an additional silver atom in the amorphous Ga2O3 matrix (average of the lowest-energy sites of the cells) was studied in DD-PBE0 on r²SCAN geometries (remark: not checked against measurements; a learned potential made the glass), where its transition level above valence band (+2/+1) equals 1.52 eV.

Within HSE06, Si substituting for N (SiN) in Al7BN8 [Cm] (ordered alloy, lattice site 2a, coordination shell B ×1, Al ×3 at avg. 1.83 Å) (remark: the host's gap may be too narrow; not checked against measurements) is found to have a transition level above valence band (+3/0) of 2.54 eV, a transition level below conduction band (+3/0) of 2.50 eV, a transition level above valence band (0/-1) of 3.07 eV and a transition level below conduction band (0/-1) of 1.98 eV.

A defect pair of Mg substituting for Hf and an O-site vacancy (MgHf–VO) in ordered Hf0.5Zr0.5O2 [Pc] (O site, 2 Hf + 2 Zr neighbours at a mean 2.19 Å, net moment 1 μB at charge -1 and 0 μB at charge -2, metastable form at charge -1) was studied in HISS (remark: this method missed its lab check), where its transition level above valence band (-1/-2) equals 5.01 eV and its transition level below conduction band (-1/-2) equals 1.48 eV.

Within HSE06, Au substituting for Ti (AuTi) in tetragonal SrTiO3 (net magnetization 1 μB (q = -2), 0 μB (q = -3)) (remark: one charge is never the lowest (negative U); depends on the cell's size; may include a distortion of the host itself) is found to have a transition level above valence band (-2/-3) of 2.28 eV and a transition level below conduction band (-2/-3) of 1.08 eV.

Interstitial Pt (Pt_i) in alpha-Al2O3 [R-3c] (net magnetization 0 μB (q = +2), 1 μB (q = +1)) was studied in HSE06, where its transition level above valence band (+2/+1) equals 3.82 eV and its transition level below conduction band (+2/+1) equals 4.29 eV.

Ag substituting for Al (AgAl) in rhombohedral LaAlO3 [R-3c] was studied in HSE06 (remark: less sure for a partly filled d or f shell; r2SCAN misplaces the host's 4f levels; a charge may not be stable; the host's gap may be too narrow), where its transition level above valence band (+2/+1) equals 0.98 eV, its transition level below conduction band (+2/+1) equals 4.50 eV, its transition level above valence band (+1/0) equals 1.21 eV and its transition level below conduction band (+1/0) equals 4.27 eV.

A defect pair of Al substituting for Si and As substituting for Si (AlSi–AsSi) in alpha-quartz SiO2 (net magnetization 1 μB (q = -1), 0 μB (q = -2)) was studied in r2SCAN (remark: one charge is never the lowest (negative U); the pair isn't bound at some charges; this method missed its lab check), where its transition level above valence band (-1/-2) equals 4.54 eV and its transition level below conduction band (-1/-2) equals 2.07 eV.

A defect pair of S substituting for O and an O-site vacancy (SO–VO) in monoclinic HfO2 (O sites: CN = 3 to Hf, d_avg = 2.08 Å, and CN = 3 to Hf, d_avg = 2.08 Å, M = 0 μB (q = +2), 1 μB (q = +1), metastable at q = +1) was studied in HSE06 (remark: it has rearranged away from the named sites), where its transition level above valence band (+2/+1) equals 4.35 eV and its transition level below conduction band (+2/+1) equals 1.37 eV.

Within DD-RSH-CAM, interstitial Ar (Ar_i) in ordered Ga0.25Al0.75P [P-43m] (ordered alloy) (remark: the carriers may be the host's own; a lower state may be missing; this method missed its lab check) is found to have a transition level above valence band (+2/0) of 0.84 eV and a transition level below conduction band (+2/0) of 1.62 eV.

Within HISS, Se on O's site in monoclinic ZrO2 [P21/c] (on the O site with 4 Zr neighbours at a mean 2.21 Å, net spin 0 μB at charge +4 and 1 μB at charge +3, in a metastable form at charge +3) (remark: it has rearranged away from the named sites; one charge is never the lowest (negative U); this method missed its lab check) is found to have a transition level above valence band (+4/+3) of 3.42 eV and a transition level below conduction band (+4/+3) of 2.71 eV.

A defect pair of F substituting for N and In substituting for Ga (FN–InGa) in hexagonal GaN (lowest formation energy configuration for each q) was studied in DD-r²SCAN (remark: not checked against measurements), where its transition level above valence band (+2/0) equals 2.59 eV, its pressure coefficient of the transition level's height above the valence band (+2/0) equals -6 meV/GPa and its pressure coefficient of the transition level's depth below the conduction band (+2/0) equals 43 meV/GPa.

Within HSE06, Ag substituting for In (AgIn) in ordered In0.5Al0.5P [P-4m2] (remark: less sure for a partly filled d or f shell) is found to have a transition level above valence band (+1/0) of 0.12 eV, a transition level below conduction band (+1/0) of 2.15 eV, a transition level above valence band (0/-1) of 0.51 eV, a transition level below conduction band (0/-1) of 1.76 eV, a transition level above valence band (-1/-2) of 1.01 eV and a transition level below conduction band (-1/-2) of 1.25 eV.